First-principles data

1. ScAl in Pm-3m, W migration by the vacancy mechanism, on Al's site, paired with a vacancy of Al: r2SCAN (remark: not checked against measurements; the whole cell distorts, so it may depend on the cell's size; an upper bound; activation energies built on it missed their lab check) migration barrier in all three dimensions 2.95 eV, E_saddle,max (solute hops) − E_min (solute–vacancy pair) 2.89 eV
2. regular Si-N bond near the nitridated SiO2/4H-SiC interface on either polar face of 4H-SiC, 1.6 Å into the amorphous SiO2 from interface 1, the Si face, (0001), of 4H-SiC against nitrided SiO2, total charge 0, reaction: Si-N + H2O → Si-OH + H-N: r²SCAN + harmonic transition-state theory (remark: one path at one site in one model; may include a change elsewhere in the stack; only H's modes are counted; no tunnelling; not checked against measurements) kH/kD for the forward reaction at 125 °C 3.6, kH/kD for the forward reaction at 400 °C 2.3, hydrogen/deuterium rate ratio of the back reaction at 125 °C 3.1, hydrogen/deuterium rate ratio of the back reaction at 400 °C 2.1
3. hexagonal MoP in P-6m2, free-standing wire, 1.66 nm across and running along [10-10],, Mo42P42 per period, 84 atoms in total: RPBE on rescaled r²SCAN geometries (remark: not checked against measurements) per-atom excess energy E_exc vs. bulk (0 K) 0.471 eV/atom, excess energy per unit nominal surface area at 0 K 2.14 J m-2
4. bare GaN(10-10), reaction TiCl4 → TiCl3* + Cl* (dissociative adsorption), 0.99 nm² cell: rev-vdW-DF2//r²SCAN+rVV10 (remark: r2SCAN+rVV10 missed its lab check on barriers; a higher saddle may lie on the way; other bonds change too; the saddle covers only a later part of the step) energy barrier from the path's initial state 0.07 eV, TS energy relative to isolated reactants -2.79 eV
5. HfZrO4 in Pc, W–H complex (W(Hf)–H(i)), polar orthorhombic phase, Hf and Zr in alternate (001) planes, charge -1, spin 1, about C1 symmetry, nucleus: Zr with 7 O at 2.04 to 2.26 Å, 3.41 Å from the atom with the most spin: HSE06 (remark: hardly checked against measurements for such a metal; the isotropic part is numerically unsure by about 3 MHz; the isotropic part lacks core polarization) ⁹¹Zr Fermi contact term A_iso -6.88 MHz
6. gallium zinc oxide (amorphous, 1 Ga per 1 Zn), O atom (bonded to 1 Ga and 3 Zn; 3.12 Å from the defect) at interstitial H (charge +1; as a hydroxyl; nearest metals Zn at 2.4 Å, Zn at 2.4 Å, Zn at 2.4 Å, Zn at 2.7 Å and Ga at 2.7 Å): r2SCAN (remark: such values missed their lab check; a learned potential made the glass) C_Q (e²qQ/h) of ¹⁷O -3.23 MHz, electric field gradient asymmetry parameter 0.60
7. pristine Al(111), ordered monolayer of the phosphonic acid C4H11O3P (R-PO(OH)2 → RPO3* + H2, R = butyl), coverage 4.84 molecules nm⁻², 1 per surface cell: rev-vdW-DF2 (remark: this kind of calculation missed its lab check; such tilts were far too large; the molecules pull a cation off the surface, and may etch it) θ_tilt of the chains (vs surface normal) 40 degrees
8. α-cristobalite SiO2(101) with 4.9 single silanols per nm², after adding 4.9 HCl per nm², one impact of a neutral 50 eV Ar atom, incident along the normal, aimed at a point 0.1 Å from the highest Si atom, on a line that passes 1.42 Å from Cl 2.3 Å above the top and 0.07 Å from H 0.8 Å above the top, slab at 0 K: r²SCAN molecular dynamics (remark: not checked against measurements; a longer run might end differently; one trajectory, not a mean) relaxed Ar depth below the highest host atom (negative above), for the Ar that stays -7.5 angstrom, distance from the Ar that stays to the nearest Cl atom (after relaxing) 5.59 Å, number of ruptured slab bonds left unhealed between the remaining atoms after relaxation 6, post-relaxation number of new bonds between the remaining slab atoms 7
9. the second intermediate in the aqueous cleavage of the Si-O bond of Si(OH)2F-OH by HF with H3PO4, 3 further explicit waters, etchant at 1 mol/L, its parts already together, associative path; at this point: adduct: ωB97M-V/SMD//B3LYP-D4 Wiberg bond index of the Si–O bond to the leaving group 0.67, IAO charge on the central Si atom 1.98 e, IAO atomic charge on the departing O atom -0.86 e
10. adlayer of RuCp on Al/Ru-terminated RuAl(110), surface cell area 1.77 nm²: r²SCAN+rVV10//rev-vdW-DF2 (remark: not checked against measurements; the slab's lower magnetic state isn't used) mean formation energy per adsorbate at 0.6 per nm², against Ru(s), CH4(g) and H2(g) 5.46 eV, mean formation energy per adsorbate at 1.1 per nm², against Ru(s), CH4(g) and H2(g) 5.45 eV, mean formation energy per adsorbate at 1.7 per nm², against Ru(s), CH4(g) and H2(g) 5.48 eV, mean formation energy per adsorbate at 2.3 per nm², against Ru(s), CH4(g) and H2(g) 5.52 eV, mean formation energy per adsorbate at 2.8 per nm², against Ru(s), CH4(g) and H2(g) 5.62 eV, mean formation energy per adsorbate at 3.4 per nm², against Ru(s), CH4(g) and H2(g) 5.68 eV
11. reaction Ir(MeCp)(cod)* → Ir(cod)* + (MeCp)* on Ir(211) precovered with 7.7 NH per nm², 1.82 nm² cell, cod: 1,5-cyclooctadiene: harmonic transition-state theory on RPBE//rev-vdW-DF2 (remark: any barrier to entering the layer is left out; may be too fast, as any rise to the separated fragments isn't counted) common logarithm of the reaction probability per surface collision from the gas phase at 300 °C, layer blocking not included -44.0
12. indium gallium oxide (amorphous, 1 In per 1 Ga), Ga atom (neighbours O at 1.85, 1.86, 2.04 and 2.12 Å; H at 1.67 Å; nearest metal Ga at 3.10 Å; 1.67 Å from the defect) at an O vacancy holding two H (charge +2; as one H on metal and a hydroxyl; the missing O was bonded to 2 In and 2 Ga; nearest metals Ga at 2.0 Å, In at 2.3 Å, Ga at 2.3 Å, In at 3.0 Å and In at 3.3 Å): r2SCAN (remark: not checked against measurements; a learned potential made the glass; without the cell's charged background, about 0.2 eV higher per unit of positive charge; with the core hole its sign may differ) initial-state Ga 1s core-level binding energy shift relative to the Ga average in the defect-free film 0.36 eV, ΔEB(Ga 1s, initial state) with respect to the same site in the defect-free cell 0.49 eV